DFT results

Q: What does GGA-PBEsol give for alpha-zirconium (space group P6₃/mmc, #194) (under 6 GPa pressure)?
A: The unit-cell parameter a is 3.114 Å, the c lattice constant is 5.055 Å, the crystallographic density Dx is 7.138 g/cm^3, the avg. NN distance rNN is 3.101 Å, the distance from zirconium to the closest atom in its first coordination shell is 3.101 Å and the longest Zr–neighbour distance in the first coordination sphere is 3.114 Å.
In the lab, Zr (P63/mmc) at ambient pressure shows a density of 6.51 g/cm³. In the lab, Zr (alpha, close-packed hexagonal, P63/mmc) at ambient pressure shows a = 3.232, c = 5.147 Å.

Q: What does GGA-PBEsol give for titanium monoaluminide (TiAl) (space group I4₁/amd, #141)?
A: The unit-cell parameter a is 3.823 Å, the c lattice constant is 8.739 Å, the crystallographic density Dx is 3.893 g/cm^3 and the avg. NN distance rNN is 2.703 Å.
Experimentally, TiAl (P4/mmm) has a density of 3.91 g/cm³.

Task: estimate the GGA-PBEsol result for LiBSiO4 (space group I-4).
Answer: unit-cell parameter a 4.407 Å, c lattice constant 6.837 Å, crystallographic density Dx 2.747 g/cm^3, avg. NN distance rNN 1.575 Å, distance from lithium to the closest atom in its first coordination shell 2.016 Å and longest Li–neighbour distance in the first coordination sphere 2.016 Å
Measurements on LiBSiO4 (I-4) find a = 4.399, c = 6.837 Å.

Q: What does GGA-PBEsol give for GaBPSb (space group P3m1, #156) ((0001) biaxial strain, ε = +1%)?
A: The unit-cell parameter a is 3.779 Å, the c lattice constant is 6.254 Å, the crystallographic density Dx is 5.008 g/cm^3, the avg. NN distance rNN is 2.158 Å, the distance from gallium to the closest atom in its first coordination shell is 2.344 Å and the longest Ga–neighbour distance in the first coordination sphere is 2.344 Å.